First-principles data

Al interstitial in amorphous SiBCN with an H content of 8%, net charge +1, mean of the cells
functional: r2SCAN
remark: not checked against measurements; the glass is a bond-switching model; the guest binds to a flaw of the glass in some cells; a lower path may be missing
barrier to migrate 10 Å from its lowest site: 5.10 eV

interstitial La in amorphous InGaZnO4, net charge +3, mean of the cells
functional: r2SCAN+rVV10 on r2SCAN geometries
remark: not checked against measurements; a learned potential made the glass; a lower path may be missing
barrier to migrate 10 Å from its lowest site: 3.76 eV

interstitial Li in amorphous Sc2O3, net charge +1, mean of the cells
functional: r2SCAN+rVV10 on r2SCAN geometries
remark: not checked against measurements; a learned potential made the glass
barrier to migrate 10 Å from its lowest site: 1.31 eV

interstitial K in amorphous Y2O3, net charge +1, mean of the cells
functional: HSE06 on r2SCAN geometries
remark: not checked against measurements; a learned potential made the glass
barrier to migrate 10 Å from its lowest site: 3.27 eV